formula, symmetry, case, functional, remark, result
Sr2PdZrO6, P21/c, holes, r²SCAN+SOC, "The undoped crystal's own electrons and holes change the coefficient by 10 μV/K or more up to 10¹⁸ per cm³ at 900 K, and the second set's often at heavier doping and lower temperature too. Those values hang on the gap, and on giving electrons and holes the same relaxation time. r2SCAN usually makes a gap too narrow. HSE06 gives these bands a gap of 2.92 eV", 600 K Seebeck coefficient when doped to 1e+18 carriers per cubic centimeter 837 μV K⁻¹; 600 K Seebeck coefficient when doped to 1e+19 carriers per cubic centimeter 639 μV K⁻¹; 600 K Seebeck coefficient when doped to 1e+20 carriers per cubic centimeter 441 μV K⁻¹; 600 K Seebeck coefficient when doped to 1e+21 carriers per cubic centimeter 245 μV K⁻¹
BaAg2SiTe3Se, P1, electron carriers, r²SCAN+SOC, "The undoped crystal's own electrons and holes change the coefficient by 10 μV/K or more up to 10¹⁸ per cm³ at 300 K, up to 10¹⁹ at 600 K and up to 10¹⁹ at 900 K, and the second set's often at heavier doping and lower temperature too. Those values, of which some even have their sign reversed, hang on the gap, and on giving electrons and holes the same relaxation time. r2SCAN usually makes a gap too narrow. HSE06 gives these bands a gap of 0.55 eV", 600 K Seebeck coefficient when doped to 1e+18 carriers per cubic centimeter -42 μV K⁻¹; 600 K Seebeck coefficient when doped to 1e+19 carriers per cubic centimeter -242 μV K⁻¹; 600 K Seebeck coefficient when doped to 1e+20 carriers per cubic centimeter -112 μV K⁻¹
SrSnF6, Fm-3m, p-type conduction, r²SCAN+SOC, "The holes are so heavy that they may hop rather than move in bands, which the calculation assumes", 600 K Seebeck coefficient when doped to 1e+18 carriers per cubic centimeter 893 μV K⁻¹; 600 K Seebeck coefficient when doped to 1e+19 carriers per cubic centimeter 695 μV K⁻¹; 600 K Seebeck coefficient when doped to 1e+20 carriers per cubic centimeter 496 μV K⁻¹; 600 K Seebeck coefficient when doped to 1e+21 carriers per cubic centimeter 297 μV K⁻¹
K2PdH4, I4/mmm, electrons, r²SCAN+SOC, -, 600 K Seebeck coefficient when doped to 1e+18 carriers per cubic centimeter -618 μV K⁻¹; 600 K Seebeck coefficient when doped to 1e+19 carriers per cubic centimeter -421 μV K⁻¹; 600 K Seebeck coefficient when doped to 1e+20 carriers per cubic centimeter -237 μV K⁻¹; 600 K Seebeck coefficient when doped to 1e+21 carriers per cubic centimeter -97 μV K⁻¹
BaCa(O2)2, P-1, p-type conduction, r²SCAN+SOC, -, 600 K Seebeck coefficient when doped to 1e+18 carriers per cubic centimeter 794 μV K⁻¹; 600 K Seebeck coefficient when doped to 1e+19 carriers per cubic centimeter 596 μV K⁻¹; 600 K Seebeck coefficient when doped to 1e+20 carriers per cubic centimeter 399 μV K⁻¹; 600 K Seebeck coefficient when doped to 1e+21 carriers per cubic centimeter 216 μV K⁻¹
MgZnTe2, P-4m2, electron carriers, HSE06+SOC, -, 600 K Seebeck coefficient when doped to 1e+18 carriers per cubic centimeter -362 μV K⁻¹; 600 K Seebeck coefficient when doped to 1e+19 carriers per cubic centimeter -185 μV K⁻¹; 600 K Seebeck coefficient when doped to 1e+20 carriers per cubic centimeter -101 μV K⁻¹
Ca4Ta6O19, I23, holes, r²SCAN+SOC, -, 600 K Seebeck coefficient when doped to 1e+18 carriers per cubic centimeter 789 μV K⁻¹; 600 K Seebeck coefficient when doped to 1e+19 carriers per cubic centimeter 591 μV K⁻¹; 600 K Seebeck coefficient when doped to 1e+20 carriers per cubic centimeter 394 μV K⁻¹; 600 K Seebeck coefficient when doped to 1e+21 carriers per cubic centimeter 204 μV K⁻¹
ZnInF3, Cmcm, electron carriers, HSE06+SOC, -, 600 K Seebeck coefficient when doped to 1e+18 carriers per cubic centimeter -516 μV K⁻¹; 600 K Seebeck coefficient when doped to 1e+19 carriers per cubic centimeter -470 μV K⁻¹; 600 K Seebeck coefficient when doped to 1e+20 carriers per cubic centimeter -272 μV K⁻¹; 600 K Seebeck coefficient when doped to 1e+21 carriers per cubic centimeter -63 μV K⁻¹
Heusler Fe2VAl, -, p-type conduction, r²SCAN+SOC, "The undoped crystal's own electrons and holes change the coefficient by 10 μV/K or more up to 10¹⁹ per cm³ at 300 K, up to 10²⁰ at 600 K and up to 10²⁰ at 900 K, and the second set's often at heavier doping and lower temperature too. Those values, of which some even have their sign reversed, hang on the gap, and on giving electrons and holes the same relaxation time", 600 K Seebeck coefficient when doped to 1e+18 carriers per cubic centimeter -84 μV K⁻¹; 600 K Seebeck coefficient when doped to 1e+19 carriers per cubic centimeter -38 μV K⁻¹; 600 K Seebeck coefficient when doped to 1e+20 carriers per cubic centimeter 209 μV K⁻¹; 600 K Seebeck coefficient when doped to 1e+21 carriers per cubic centimeter 131 μV K⁻¹
NaLi2PO4, Pnma, p-type conduction, r²SCAN+SOC, "The holes are so heavy that they may hop rather than move in bands, which the calculation assumes", 600 K Seebeck coefficient when doped to 1e+18 carriers per cubic centimeter 841 μV K⁻¹; 600 K Seebeck coefficient when doped to 1e+19 carriers per cubic centimeter 643 μV K⁻¹; 600 K Seebeck coefficient when doped to 1e+20 carriers per cubic centimeter 445 μV K⁻¹; 600 K Seebeck coefficient when doped to 1e+21 carriers per cubic centimeter 248 μV K⁻¹
zirconium tetrafluoride (ZrF4), P2_1/c, p-type conduction, HSE06+SOC, "The holes are so heavy that they may hop rather than move in bands, which the calculation assumes", 600 K Seebeck coefficient when doped to 1e+18 carriers per cubic centimeter 887 μV K⁻¹; 600 K Seebeck coefficient when doped to 1e+19 carriers per cubic centimeter 689 μV K⁻¹; 600 K Seebeck coefficient when doped to 1e+20 carriers per cubic centimeter 490 μV K⁻¹; 600 K Seebeck coefficient when doped to 1e+21 carriers per cubic centimeter 292 μV K⁻¹
DySI, Pmmn, electron carriers, r²SCAN+SOC, -, 600 K Seebeck coefficient when doped to 1e+18 carriers per cubic centimeter -751 μV K⁻¹; 600 K Seebeck coefficient when doped to 1e+19 carriers per cubic centimeter -553 μV K⁻¹; 600 K Seebeck coefficient when doped to 1e+20 carriers per cubic centimeter -358 μV K⁻¹; 600 K Seebeck coefficient when doped to 1e+21 carriers per cubic centimeter -175 μV K⁻¹
Cu2InAlS4, I-42m, electron carriers, HSE06+SOC, -, 600 K Seebeck coefficient when doped to 1e+18 carriers per cubic centimeter -395 μV K⁻¹; 600 K Seebeck coefficient when doped to 1e+19 carriers per cubic centimeter -206 μV K⁻¹; 600 K Seebeck coefficient when doped to 1e+20 carriers per cubic centimeter -70 μV K⁻¹
MgInAlS4, I-4, electrons, r²SCAN+SOC, -, 600 K Seebeck coefficient when doped to 1e+18 carriers per cubic centimeter -440 μV K⁻¹; 600 K Seebeck coefficient when doped to 1e+19 carriers per cubic centimeter -248 μV K⁻¹; 600 K Seebeck coefficient when doped to 1e+20 carriers per cubic centimeter -92 μV K⁻¹
Ag2HgGeTe3S, Cm, electron carriers, r²SCAN+SOC, "The undoped crystal's own electrons and holes change the coefficient by 10 μV/K or more up to 10¹⁸ per cm³ at 600 K and up to 10¹⁹ at 900 K, and the second set's often at heavier doping and lower temperature too. Those values hang on the gap, and on giving electrons and holes the same relaxation time. r2SCAN usually makes a gap too narrow. HSE06 gives these bands a gap of 0.62 eV", 600 K Seebeck coefficient when doped to 1e+18 carriers per cubic centimeter -254 μV K⁻¹; 600 K Seebeck coefficient when doped to 1e+19 carriers per cubic centimeter -269 μV K⁻¹; 600 K Seebeck coefficient when doped to 1e+20 carriers per cubic centimeter -138 μV K⁻¹
La11Y5O24, C2, electron carriers, HSE06+SOC, -, 600 K Seebeck coefficient when doped to 1e+18 carriers per cubic centimeter -519 μV K⁻¹; 600 K Seebeck coefficient when doped to 1e+19 carriers per cubic centimeter -323 μV K⁻¹; 600 K Seebeck coefficient when doped to 1e+20 carriers per cubic centimeter -144 μV K⁻¹; 600 K Seebeck coefficient when doped to 1e+21 carriers per cubic centimeter -28 μV K⁻¹
double perovskite LiSr2ReO6, I4/m, electron carriers, HSE06+SOC, -, 600 K Seebeck coefficient when doped to 1e+18 carriers per cubic centimeter -707 μV K⁻¹; 600 K Seebeck coefficient when doped to 1e+19 carriers per cubic centimeter -509 μV K⁻¹; 600 K Seebeck coefficient when doped to 1e+20 carriers per cubic centimeter -314 μV K⁻¹; 600 K Seebeck coefficient when doped to 1e+21 carriers per cubic centimeter -142 μV K⁻¹
PtSeO3, P21/m, electrons, HSE06+SOC, -, 600 K Seebeck coefficient when doped to 1e+18 carriers per cubic centimeter -712 μV K⁻¹; 600 K Seebeck coefficient when doped to 1e+19 carriers per cubic centimeter -514 μV K⁻¹; 600 K Seebeck coefficient when doped to 1e+20 carriers per cubic centimeter -318 μV K⁻¹; 600 K Seebeck coefficient when doped to 1e+21 carriers per cubic centimeter -141 μV K⁻¹
chalcopyrite BeGeAs2, -, p-type conduction, r²SCAN+SOC, "The undoped crystal's own electrons and holes change the coefficient by 10 μV/K or more up to 10¹⁸ per cm³ at 900 K, and the second set's often at heavier doping and lower temperature too. Those values hang on the gap, and on giving electrons and holes the same relaxation time. r2SCAN usually makes a gap too narrow. HSE06 gives these bands a gap of 1.19 eV", 600 K Seebeck coefficient when doped to 1e+18 carriers per cubic centimeter 541 μV K⁻¹; 600 K Seebeck coefficient when doped to 1e+19 carriers per cubic centimeter 346 μV K⁻¹; 600 K Seebeck coefficient when doped to 1e+20 carriers per cubic centimeter 174 μV K⁻¹; 600 K Seebeck coefficient when doped to 1e+21 carriers per cubic centimeter 66 μV K⁻¹
monoclinic Y2MoO6, -, p-type conduction, HSE06+SOC, -, 600 K Seebeck coefficient when doped to 1e+18 carriers per cubic centimeter 685 μV K⁻¹; 600 K Seebeck coefficient when doped to 1e+19 carriers per cubic centimeter 486 μV K⁻¹; 600 K Seebeck coefficient when doped to 1e+20 carriers per cubic centimeter 286 μV K⁻¹; 600 K Seebeck coefficient when doped to 1e+21 carriers per cubic centimeter 72 μV K⁻¹
Ba4ZrN4, P-1, p-type conduction, r²SCAN+SOC, "The undoped crystal's own electrons and holes change the coefficient by 10 μV/K or more up to 10¹⁸ per cm³ at 900 K, and the second set's often at heavier doping and lower temperature too. Those values hang on the gap, and on giving electrons and holes the same relaxation time. r2SCAN usually makes a gap too narrow. HSE06 gives these bands a gap of 1.84 eV", 600 K Seebeck coefficient when doped to 1e+18 carriers per cubic centimeter 659 μV K⁻¹; 600 K Seebeck coefficient when doped to 1e+19 carriers per cubic centimeter 461 μV K⁻¹; 600 K Seebeck coefficient when doped to 1e+20 carriers per cubic centimeter 269 μV K⁻¹; 600 K Seebeck coefficient when doped to 1e+21 carriers per cubic centimeter 105 μV K⁻¹
pyrochlore yttrium dititanate, Fd-3m, p-type conduction, r²SCAN+SOC, -, 600 K Seebeck coefficient when doped to 1e+18 carriers per cubic centimeter 780 μV K⁻¹; 600 K Seebeck coefficient when doped to 1e+19 carriers per cubic centimeter 582 μV K⁻¹; 600 K Seebeck coefficient when doped to 1e+20 carriers per cubic centimeter 384 μV K⁻¹; 600 K Seebeck coefficient when doped to 1e+21 carriers per cubic centimeter 188 μV K⁻¹
C4H6N11NaO2, C2/c, p-type conduction, r²SCAN+SOC, -, 600 K Seebeck coefficient when doped to 1e+18 carriers per cubic centimeter 701 μV K⁻¹; 600 K Seebeck coefficient when doped to 1e+19 carriers per cubic centimeter 503 μV K⁻¹; 600 K Seebeck coefficient when doped to 1e+20 carriers per cubic centimeter 306 μV K⁻¹; 600 K Seebeck coefficient when doped to 1e+21 carriers per cubic centimeter 112 μV K⁻¹
Na2AgAs, Cmcm, electron carriers, HSE06+SOC, -, 600 K Seebeck coefficient when doped to 1e+18 carriers per cubic centimeter -534 μV K⁻¹; 600 K Seebeck coefficient when doped to 1e+19 carriers per cubic centimeter -338 μV K⁻¹; 600 K Seebeck coefficient when doped to 1e+20 carriers per cubic centimeter -164 μV K⁻¹; 600 K Seebeck coefficient when doped to 1e+21 carriers per cubic centimeter -59 μV K⁻¹
CuGa(SO4)2, C2/m, electron carriers, r²SCAN+SOC, -, 600 K Seebeck coefficient when doped to 1e+18 carriers per cubic centimeter -509 μV K⁻¹; 600 K Seebeck coefficient when doped to 1e+19 carriers per cubic centimeter -313 μV K⁻¹; 600 K Seebeck coefficient when doped to 1e+20 carriers per cubic centimeter -135 μV K⁻¹
Na3BiO(OH)4·2H2O, P-1, electron carriers, HSE06+SOC, -, 600 K Seebeck coefficient when doped to 1e+18 carriers per cubic centimeter -684 μV K⁻¹; 600 K Seebeck coefficient when doped to 1e+19 carriers per cubic centimeter -485 μV K⁻¹; 600 K Seebeck coefficient when doped to 1e+20 carriers per cubic centimeter -287 μV K⁻¹; 600 K Seebeck coefficient when doped to 1e+21 carriers per cubic centimeter -87 μV K⁻¹
Ba2ZrSnO6, Fm-3m, electron carriers, r²SCAN+SOC, -, 600 K Seebeck coefficient when doped to 1e+18 carriers per cubic centimeter -585 μV K⁻¹; 600 K Seebeck coefficient when doped to 1e+19 carriers per cubic centimeter -388 μV K⁻¹; 600 K Seebeck coefficient when doped to 1e+20 carriers per cubic centimeter -202 μV K⁻¹; 600 K Seebeck coefficient when doped to 1e+21 carriers per cubic centimeter -86 μV K⁻¹
RbY(SeO3)Cl2, P-1, electron carriers, r²SCAN+SOC, "The electrons are so heavy that they may hop rather than move in bands, which the calculation assumes", 600 K Seebeck coefficient when doped to 1e+18 carriers per cubic centimeter -796 μV K⁻¹; 600 K Seebeck coefficient when doped to 1e+19 carriers per cubic centimeter -597 μV K⁻¹; 600 K Seebeck coefficient when doped to 1e+20 carriers per cubic centimeter -398 μV K⁻¹; 600 K Seebeck coefficient when doped to 1e+21 carriers per cubic centimeter -196 μV K⁻¹
Cs2Au2SnS4, Fddd, p-type conduction, HSE06+SOC, -, 600 K Seebeck coefficient when doped to 1e+18 carriers per cubic centimeter 732 μV K⁻¹; 600 K Seebeck coefficient when doped to 1e+19 carriers per cubic centimeter 533 μV K⁻¹; 600 K Seebeck coefficient when doped to 1e+20 carriers per cubic centimeter 336 μV K⁻¹; 600 K Seebeck coefficient when doped to 1e+21 carriers per cubic centimeter 144 μV K⁻¹
MgHg2Te3, Cmc21, holes, HSE06+SOC, -, 600 K Seebeck coefficient when doped to 1e+18 carriers per cubic centimeter 557 μV K⁻¹; 600 K Seebeck coefficient when doped to 1e+19 carriers per cubic centimeter 362 μV K⁻¹; 600 K Seebeck coefficient when doped to 1e+20 carriers per cubic centimeter 183 μV K⁻¹; 600 K Seebeck coefficient when doped to 1e+21 carriers per cubic centimeter 55 μV K⁻¹
Ag5VS4F2, Amm2, electron carriers, r²SCAN+SOC, "The undoped crystal's own electrons and holes change the coefficient by 10 μV/K or more up to 10¹⁹ per cm³ at 600 K and up to 10²⁰ at 900 K, and the second set's often at heavier doping and lower temperature too. Those values, of which some even have their sign reversed, hang on the gap, and on giving electrons and holes the same relaxation time. r2SCAN usually makes a gap too narrow. HSE06 gives these bands a gap of 1.10 eV", 600 K Seebeck coefficient when doped to 1e+18 carriers per cubic centimeter -52 μV K⁻¹; 600 K Seebeck coefficient when doped to 1e+19 carriers per cubic centimeter -329 μV K⁻¹; 600 K Seebeck coefficient when doped to 1e+20 carriers per cubic centimeter -206 μV K⁻¹; 600 K Seebeck coefficient when doped to 1e+21 carriers per cubic centimeter -86 μV K⁻¹
double perovskite Cs2NaSmCl6, -, p-type conduction, DFT-HSE06, -, 600 K Seebeck coefficient when doped to 1e+18 carriers per cubic centimeter 800 μV K⁻¹; 600 K Seebeck coefficient when doped to 1e+19 carriers per cubic centimeter 602 μV K⁻¹; 600 K Seebeck coefficient when doped to 1e+20 carriers per cubic centimeter 403 μV K⁻¹; 600 K Seebeck coefficient when doped to 1e+21 carriers per cubic centimeter 205 μV K⁻¹